| Crystal | System | Functional | Remark | Result |
|---|---|---|---|---|
| ligand redistribution HfCl$_4$(g) + SiH$_2$Cl$_2$(g) → HfHCl$_3$(g) + SiHCl$_3$(g) | - | PW6B95-D3(BJ)//ωB97X-D3(BJ) | not checked against measurements; a lower saddle may exist | ΔH$_{TS}$ (298 K, singlet, step 2 of 2, vs. separated reactants) 105.3 kJ mol⁻¹ |
| the gas-phase reaction CoCp(CO)2 + Si(CH3)(OSiH3)3 → Co(CH3)(CO)2 + Si(OSiH3)3(cyclo[CHCHCHCHCH]) | second reactant: a molecular model of a methyl; surface modeled: a low-k organosilicate | r²SCAN-D4//ωB97X-D3(BJ) | not checked against measurements | ΔH$_{TS}$ (298 K, singlet, step 1 of 2, vs. separated reactants) 209.3 kJ mol⁻¹ |
| gas-phase ligand exchange Ir(CH2CHCHCH2)Cp + AlH3 → IrH(CH2CHCHCH2) + AlH2Cp | - | ωB97M-V//ωB97X-D3(BJ) | not checked against measurements; one step's saddle wasn't found in DFT | ΔH$_{TS}$ (298 K, singlet, step 1 of 2, vs. separated reactants) 36.6 kJ mol⁻¹ |
| gas-phase ligand exchange Ru(Me-amd)2(CO)2 + BH3 → RuH(Me-amd)(CO)2 + BH2N(C(CH3)(NCH3))(CH3) | Me-amd: N,N'-dimethylacetamidinate | PW6B95-D3(BJ)//ωB97X-D3(BJ) | not checked against measurements | ΔH$_{TS}$ (298 K, singlet, step 2 of 2, vs. separated reactants) -71.2 kJ mol⁻¹ |
| gas-phase reaction HfCl4 + SiH3OSiOSiH3 → Hf(SiCl(OSiH3)2)Cl3 | second reactant: a molecular model of a twofold Si, which is a silylene; surface modeled: silica | PBE0-D3(BJ)//ωB97X-D3(BJ) | not checked against measurements | ΔH$_{TS}$ (298 K, singlet, step 1 of 2, vs. separated reactants) -58.9 kJ mol⁻¹ |
| exchange reaction TiI₄(g) + TiCl₄(g) → TiClI₃(g) + TiCl₃I(g) | - | PBE0-D3(BJ)//ωB97X-D3(BJ) | not checked against measurements | ΔH$_{TS}$ (298 K, singlet, step 2 of 2, vs. separated reactants) 9.4 kJ mol⁻¹ |
| gas-phase reaction RuCp2 + Si(OH)3(Si(OH)3) → Ru(Si(OH)3)Cp + Si(OH)3(cyclo[CHCHCHCHCH]) | second reactant: a molecular model of an oxygen vacancy, which is an Si-Si bond; surface modeled: silica | PW6B95-D3(BJ)//ωB97X-D3(BJ) | not checked against measurements | ΔH$_{TS}$ (298 K, singlet, step 1 of 2, vs. separated reactants) 145.1 kJ mol⁻¹ |
| ligand redistribution HfCl$_4$(g) + Al(C$_2$H$_5$)$_3$(g) → Hf(C$_2$H$_5$)Cl$_3$(g) + Al(C$_2$H$_5$)$_2$Cl(g) | - | ωB97M-V//ωB97X-D3(BJ) | not checked against measurements; a lower saddle may exist | ΔH$_{TS}$ (298 K, singlet, step 2 of 2, vs. separated reactants) -22.2 kJ mol⁻¹ |
| the gas-phase silylation Pt(CH3)2(cod) + SiH4 → Pt(SiH3)(CH3)(cod) + CH4 | cod: 1,5-cyclooctadiene | PBE0-D3(BJ)//ωB97X-D3(BJ) | not checked against measurements | ΔH$_{TS}$ (298 K, singlet, step 1 of 2, vs. separated reactants) 51.2 kJ mol⁻¹ |
| ligand redistribution ScCl$_3$(g) + SiH$_2$Cl$_2$(g) → ScHCl$_2$(g) + SiHCl$_3$(g) | - | r²SCAN-D4//ωB97X-D3(BJ) | not checked against measurements | ΔH$_{TS}$ (298 K, singlet, step 1 of 2, vs. separated reactants) 39.4 kJ mol⁻¹ |
| the gas-phase silylation MoO2Cl2 + Si2H6 → MoO2(SiH3)Cl + SiH3Cl | - | ωB97M-V//ωB97X-D3(BJ) | not checked against measurements; DFT didn't confirm the whole path; part of the path wasn't followed, so the barrier may be higher | singlet TS enthalpy at 298 K with respect to the isolated reactants 119.7 kJ mol⁻¹ |
| the gas-phase ligand exchange Ir(acac)(CO)2 + AlCl3 → IrCl(CO)2 + Al(acac)Cl2 | acac: acetylacetonate | PW6B95-D3(BJ)//ωB97X-D3(BJ) | not checked against measurements | ΔH$_{TS}$ (298 K, singlet, step 2 of 2, vs. separated reactants) -129.8 kJ mol⁻¹ |
| bimolecular gas-phase addition step BH$_3$ + WOCl$_4$ → WH(BH$_2$O)Cl$_4$ | - | r²SCAN-D4//ωB97X-D3(BJ) | not checked against measurements | ΔH$_{TS}$ (298 K, singlet, step 2 of 2, vs. separated reactants) -22.8 kJ mol⁻¹ |
| bimolecular gas-phase addition step BCl$_3$ + MoO$_2$Cl$_2$ → MoO(BCl$_2$O)Cl$_3$ | - | CCSD(T)//ωB97X-D3(BJ) | not checked against measurements; part of the path wasn't followed, so the barrier may be higher; its basis overbinds saddles with such heavy atoms, so the barrier is probably too low | singlet TS enthalpy at 298 K with respect to the isolated reactants 8.0 kJ mol⁻¹ |
| the gas-phase silylation Rh(EtCp)(chd) + SiH4 → Rh(SiH3)(chd) + EtCpH | EtCpH: 1-ethylcyclopentadiene, chd: 1,3-cyclohexadiene | PBE0-D3(BJ)//ωB97X-D3(BJ) | not checked against measurements; part of the path wasn't followed, so the barrier may be higher | ΔH$_{TS}$ (298 K, singlet, step 1 of 2, vs. separated reactants) 116.6 kJ mol⁻¹ |
| bimolecular gas-phase addition step HCHO + MoO$_2$F$_2$ → Mo(HCOO)(OH)F$_2$ | - | PW6B95-D3(BJ)//ωB97X-D3(BJ) | not checked against measurements | ΔH$_{TS}$ (298 K, singlet, step 2 of 2, vs. separated reactants) 170.8 kJ mol⁻¹ |